Calculated properties

r²SCAN molecular dynamics gives one impact of a neutral 50 eV Ar atom on silicon (100) (clean p(2×2) buckled-dimer starting surface, added fluorine coverage 13.5 nm⁻²) (incidence at 55° to the normal, projectile path 1.98 Å from F raised 1.0 Å above the top and 0.81 Å from F raised 0.9 Å above the top, 0 K slab, depths from the highest atom of the host, negative above it) (remark: one trajectory, not a mean) an Ek(projectile) at t = 26.2 fs of 44.53 eV, an Ek(projectile) at t = 30.9 fs of 29.79 eV, an Ek(projectile) at t = 44.8 fs of 12.25 eV, an Ek(projectile) at t = 72.6 fs of 9.37 eV, an Ek(projectile) at t = 92.5 fs of 9.22 eV and an Ek(projectile) at t = 122.6 fs of 9.34 eV.